Calculated properties

Si₀.₅Ge₀.₅(100)-(2×1):Cl surface with one Cl bonded to each dimer atom, one impact of a neutral 25 eV Xe atom, incident along the normal, aimed at a point 0.1 Å from the highest Si atom, on a line that passes 0.64 Å from Cl 1.9 Å above the top and 0.10 Å from Si at the top, slab at 0 K, at the moment of the greatest force on the projectile by PBEsol on r²SCAN geometries (remark: not checked against measurements; one trajectory, not a mean) -> E_pot relative to the resting slab plus the isolated projectile 6.17 eV